When Al(acac)Cl adsorbed on Al/Cu-terminated θ-CuAl2(101) (acac: acetylacetonate) is calculated with optB88-vdW//rev-vdW-DF2 (remark: the same calculation in rev-vdW-DF2 missed its lab check), the formation energy (reference states: Al(s), CH<sub>4</sub>(g), H<sub>2</sub>O(g), HCl(g), H<sub>2</sub>(g)) is 0.60 eV.

We ran G0W0@ωB97X-D3(BJ)//ωB97X-D3(BJ) on gaseous Si(OMe)3(Me-amd) (name: (N,N'-dimethylacetamidinato)trimethoxysilane) (remark: not checked against measurements) and found that its ionisation energy of occupied level 24, counted from the highest, degenerate levels grouped is 21.4 eV, its ionisation energy of occupied level 25, counted from the highest, degenerate levels grouped is 22.0 eV, its ionisation energy of occupied level 26, counted from the highest, degenerate levels grouped is 22.4 eV, its ionisation energy of occupied level 27, counted from the highest, degenerate levels grouped is 23.0 eV, its ionisation energy of occupied level 28, counted from the highest, degenerate levels grouped is 23.8 eV and its ionisation energy of occupied level 29, counted from the highest, degenerate levels grouped is 26.8 eV.

When a Mg–vacancy defect pair (Mg<sub>Zr</sub>–V<sub>O</sub>) in monoclinic zirconium dioxide (charge -1, spin 1/2, on the O site with 3 Zr at a mean 2.09 Å, about C1 symmetry, nucleus: Zr with 6 O at 2.05 to 2.26 Å, 3.43 Å from the atom with the most spin) is calculated with r2SCAN on HSE06 geometries, the Voronoi spin population of the atom is 0.257 electrons.

When the etch step (*N)SiF3 + COF2(g) → *N(COF) + SiF4(g) (COF2 breaking the last Si-N back bond; once the site has reacted with 2 HF; the site also has a dative bond) on β-Si<sub>3</sub>N<sub>4</sub>(0001) slab capped with 6.0 NH<sub>2</sub>/nm² and 6.0 NH/nm² (periodic slab with a lateral area of 1.50 nm²) is calculated with r2SCAN+rVV10 (remark: other bonds change too; the reference surface relaxed to a lower form), the vibrational zero-point energy of the separated products relative to that of the separated reactants is 0.01 eV.

When the reactant complex of the gas-phase ligand exchange CoCl2 + SiH3N(CH3)2 → Co(N(CH3)2)Cl + SiH3Cl (2S + 1 = 4) is calculated with ωB97M-V//ωB97X-D3(BJ) (remark: not checked against measurements), the relative enthalpy ΔH at 298 K (isolated reactants taken as zero) is -114.1 kJ/mol.

When the decomposition of Al(CH<sub>3</sub>)<sub>3</sub>* to Al(CH<sub>3</sub>)<sub>2</sub>* + CH<sub>3</sub>* on PF<sub>3</sub>-covered Al/Co-terminated CoAl(110) at 3.3 PF<sub>3</sub>/nm² (simulation cell of 0.91 nm² in the surface plane) is calculated with rev-vdW-DF2 (remark: this method missed its lab check on clean surfaces' barriers; no saddle, as the path falls straight to the products; DFT didn't follow the whole path), the apparent activation energy along the proposed path, relative to the reactant in the gas phase is -0.70 eV.

When Br migration by the interstitial mechanism in Ti5Si3 in P63/mcm (in the fastest direction, along [001]) is calculated with RPBE + harmonic transition-state theory on rescaled r2SCAN geometries and vibrations (remark: not checked against measurements; one saddle of the network is mostly a move of host atoms, with an assumed prefactor), the log₁₀ D (D in m²/s) at 100 °C is -40.5, the log₁₀ D (D in m²/s) at 400 °C is -25.4, the log₁₀ D (D in m²/s) at 800 °C is -18.4, the effective activation energy of diffusivity, −k<sub>B</sub> d(ln D)/d(1/T), at 400 °C is 2.52 eV and the common logarithm of the diffusion frequency factor D₀ in m²/s at 400 °C is -6.6.

We ran r²SCAN on a Zn vacancy with added H near the interface of amorphous Al2O3 on ZnO(11-20) (ZnO side of interface 1, d = 2.3 Å) (remark: one site in one model; this method missed its lab check) and found that its bond length O-H (q = -1) is 0.983 angstrom, its ω<sub>e</sub> of the O-H stretch, charge state -1 is 3467 cm-1, its anharmonic ν̃(O–H) stretch, charge state -1 is 3252 cm-1, its harmonic O-D stretching-mode wavenumber in the -1 charge state is 2524 cm-1 and its ν<sub>anh</sub>(O-D), charge -1 is 2410 cm-1.